Compound, Space group, Method, Elastic shear modulus [GPa], Young's modulus E [GPa], expt.
Ba₄In₂O₇, No. 14, DFT (r2SCAN), 29, 76, -
ScMo, P4/nmm, DFT (r2SCAN), 55, 139, -
FePtO₄, No. 65, r2SCAN+U, 84, 220, -
CsSmSe₄, No. 125, r2SCAN+rVV10, 21, 54, -
Rb₂PaF₇, No. 15, r2SCAN+rVV10, 15, 41, -
Li₃Ba₃Ag₂, No. 63, r2SCAN+rVV10, 7, 19, -
gallium(I) selenide, No. 164, r2SCAN+rVV10, 31, 77, -
Cd2GeI6, R-3m, r2SCAN+rVV10, 9, 24, -
PdIn₆Sn₂, No. 38, r2SCAN+rVV10, 13, 37, -
CaCoF6, R-3, r2SCAN+U+rVV10, 19, 47, -
Sr3CuMnO6, C2/c, r2SCAN+U, 64, 162, -
Nb₃Rh, No. 223, DFT (r2SCAN), 94, 247, -
SmSnBi, Cmcm, r2SCAN+rVV10, 37, 92, -
RuAl₂, No. 139, DFT (r2SCAN), 138, 332, -
CsTlPb, No. 74, DFT (r2SCAN), 12, 31, -
Li₈CoO₆, No. 185, r2SCAN+U, 52, 128, -
AgCu₂PS₄, No. 31, DFT (r2SCAN), 28, 75, -
CaCoTi(PO₄)₃, No. 161, r2SCAN+U, 54, 142, -
La2Pd2Al, Immm, DFT (r2SCAN), 25, 69, -
Li₂Cr(CO₃)(PO₄), No. 4, r2SCAN+U, 39, 102, -
Ca3GdTe4, Pmmm, DFT (r2SCAN), 28, 69, -
walstromite (BaCa₂Si₃O₉), -, DFT (r2SCAN), 44, 113, -
Nd₂Mn₃Sb₄S₁₂, No. 2, DFT (r2SCAN), 25, 63, -
wurtzite lanthanum nitride, -, r2SCAN+rVV10, 20, 57, -
VB2O4, P21/c, r2SCAN+U+rVV10, 121, 300, -
Zn₂CoTeO₆, No. 15, r2SCAN+U, 54, 146, -
ZnAlON, No. 26, DFT (r2SCAN), 79, 206, -
MgV₃O₇, No. 62, r2SCAN+U, 40, 104, -
Zr₃Al, No. 139, DFT (r2SCAN), 50, 129, "Zr3Al (L1_2, Pm-3m): Young's modulus = 135 GPa"
ordered HfSe₁.₅S₁.₅, No. 6, r2SCAN+rVV10, 23, 58, -
ordered AlSb₀.₅As₀.₅, No. 122, r2SCAN+rVV10, 38, 95, -
CaAlSiH, No. 156, DFT (r2SCAN), 43, 103, -